{"formula": "AsO8P2Rb", "sg": "P-3, No. 147", "xc": "DFT (r2SCAN)", "electron DOS mass mde [m0]": 1.3, "conduction band effective density of states Nc at 300 K [per cm³]": 3.7e+19, "spacing of the two lowest CBs [eV]": 3.13, "valence-band hole effective mass [m0]": 3.5, "DOS effective mass m*_DOS (holes) [m0]": 5.4, "valence band effective density of states Nv at 300 K [per cm³]": 3.1e+20}
{"formula": "ordered KIn1.5Ga0.5Br3", "sg": "C2/m, No. 12", "xc": "r2SCAN+rVV10", "electron DOS mass mde [m0]": 0.84, "conduction band effective density of states Nc at 300 K [per cm³]": 1.9e+19, "spacing of the two lowest CBs [eV]": 0.46, "valence-band hole effective mass [m0]": 0.57, "DOS effective mass m*_DOS (holes) [m0]": 1.6, "valence band effective density of states Nv at 300 K [per cm³]": 5e+19}
{"formula": "NbTe3O9", "sg": "Cc", "xc": "DFT (r2SCAN)", "electron DOS mass mde [m0]": 1.8, "conduction band effective density of states Nc at 300 K [per cm³]": 6e+19, "E(next same-spin CB) − E(lowest CB) [eV]": 2.09, "valence-band hole effective mass [m0]": 3.0, "DOS effective mass m*_DOS (holes) [m0]": 2.7, "valence band effective density of states Nv at 300 K [per cm³]": 1.1e+20}
{"formula": "CH6N8O5", "sg": "P2_1/m, No. 11", "xc": "r2SCAN+rVV10", "electron DOS mass mde [m0]": 24, "conduction band effective density of states Nc at 300 K [per cm³]": 2.9e+21, "spacing of the two lowest CBs [eV]": 0.00, "valence-band hole effective mass [m0]": 24, "DOS effective mass m*_DOS (holes) [m0]": 14, "valence band effective density of states Nv at 300 K [per cm³]": 1.3e+21}
{"formula": "F6Rb2ScTl", "sg": "R-3, No. 148", "xc": "DFT (r2SCAN)", "electron DOS mass mde [m0]": 2.6, "conduction band effective density of states Nc at 300 K [per cm³]": 1.1e+20, "spacing of the two lowest CBs [eV]": 0.67, "valence-band hole effective mass [m0]": 1.9, "DOS effective mass m*_DOS (holes) [m0]": 4.1, "valence band effective density of states Nv at 300 K [per cm³]": 2e+20}
{"formula": "FO3ScSr2", "sg": "P4/nmm, No. 129", "xc": "DFT (r2SCAN)", "electron DOS mass mde [m0]": 0.50, "conduction band effective density of states Nc at 300 K [per cm³]": 8.9e+18, "spacing of the two lowest CBs [eV]": 0.40, "valence-band hole effective mass [m0]": 1.8, "DOS effective mass m*_DOS (holes) [m0]": 3.9, "valence band effective density of states Nv at 300 K [per cm³]": 1.9e+20}
{"formula": "C20H28Ag2N4O10S2", "sg": "P-1", "xc": "r2SCAN+rVV10", "electron DOS mass mde [m0]": 3.3, "conduction band effective density of states Nc at 300 K [per cm³]": 1.5e+20, "spacing of the two lowest CBs [eV]": 0.04, "valence-band hole effective mass [m0]": 3.6, "DOS effective mass m*_DOS (holes) [m0]": 4.0, "valence band effective density of states Nv at 300 K [per cm³]": 2e+20}
{"formula": "LaInO3", "sg": "Imma", "xc": "DFT (r2SCAN)", "electron DOS mass mde [m0]": 0.46, "conduction band effective density of states Nc at 300 K [per cm³]": 7.9e+18, "spacing of the two lowest CBs [eV]": 1.13, "valence-band hole effective mass [m0]": 0.97, "DOS effective mass m*_DOS (holes) [m0]": 2.4, "valence band effective density of states Nv at 300 K [per cm³]": 9.5e+19}
{"formula": "AsCrInO6", "sg": "P4_2nm, No. 102", "xc": "r2SCAN+U", "electron DOS mass mde [m0]": 5.7, "conduction band effective density of states Nc at 300 K [per cm³]": 3.4e+20, "E(next same-spin CB) − E(lowest CB) [eV]": 0.00, "absolute energy difference between the majority- and minority-spin conduction band edges [eV]": 1.85, "valence-band hole effective mass [m0]": 2.7, "DOS effective mass m*_DOS (holes) [m0]": 2.7}
{"formula": "KO8TaV2", "sg": "Pnma, No. 62", "xc": "DFT (r2SCAN)", "electron DOS mass mde [m0]": 4.9, "conduction band effective density of states Nc at 300 K [per cm³]": 2.7e+20, "spacing of the two lowest CBs [eV]": 0.00, "valence-band hole effective mass [m0]": 11, "DOS effective mass m*_DOS (holes) [m0]": 16, "valence band effective density of states Nv at 300 K [per cm³]": 1.6e+21}
{"formula": "F5Mn", "sg": "P2_1, No. 4", "xc": "r2SCAN+U+rVV10", "electron DOS mass mde [m0]": 4.4, "conduction band effective density of states Nc at 300 K [per cm³]": 2.3e+20, "E(next same-spin CB) − E(lowest CB) [eV]": 0.04, "absolute energy difference between the majority- and minority-spin conduction band edges [eV]": 2.19, "valence-band hole effective mass [m0]": 10, "DOS effective mass m*_DOS (holes) [m0]": 7.0}
{"formula": "Na2NbSe3", "sg": "P-1", "xc": "DFT (r2SCAN)", "electron DOS mass mde [m0]": 4.3, "conduction band effective density of states Nc at 300 K [per cm³]": 2.2e+20, "spacing of the two lowest CBs [eV]": 0.15, "valence-band hole effective mass [m0]": 3.1, "DOS effective mass m*_DOS (holes) [m0]": 6.9, "valence band effective density of states Nv at 300 K [per cm³]": 4.6e+20}